DFT results

Crystal & Space group & Functional & E$_{f}$ [eV per atom] \\
\hline
RuTa$_{8}$W$_{2}$ & C2/m & r²SCAN & -0.17 \\
RbPu2F8 & C2/m & r²SCAN & -3.92 \\
FeIr$_{5}$V$_{4}$ & P4/mmm & r²SCAN & -0.48 \\
AuPd$_{4}$Pt & P4/mmm & r²SCAN & -0.04 \\
Se$_{6}$Th$_{2}$Tl & Immm & r²SCAN+rVV10 & -1.48 \\
LiAsF$_{6}$·H$_{2}$O & Imma & r²SCAN & -2.17 \\
U2Sn2S7 & Imm2 & r²SCAN & -1.09 \\
YBi3Ti3O12 & Pc & r²SCAN & -2.65 \\
tetragonal Ca1 Co1 Fe1 Ge2 & No. 119 & r²SCAN & -0.32 \\
Ga$_{2}$PdRh$_{4}$Sc & P4/mmm & r²SCAN & -0.67 \\
BaBr$_{6}$InNp & P$\bar{3}$1c & r²SCAN+U & -1.83 \\
CuFe$_{3}$Pt$_{12}$ & P4/mmm & r²SCAN & -0.26 \\
InSc$_{4}$ & I4/m & r²SCAN & -0.22 \\
CsF$_{6}$FePd & P312 & r²SCAN+U & -2.34 \\
I$_{8}$RaRb$_{6}$ & Fm$\bar{3}$m & r²SCAN+rVV10 & -1.75 \\
Cu$_{2}$Sb$_{3}$ & R$\bar{3}$c & r²SCAN & 0.11 \\